wurtzite AlN (space group P63mc, no. 186), Y–H defect pair (Y_Al–H_i), charge +1, Cs symmetry | HSE06 at r2SCAN's lattice | bond length H-N (at the defect): 1.022 Å | distance H···N (to the nearest acceptor that the defect's H faces): 2.108 Å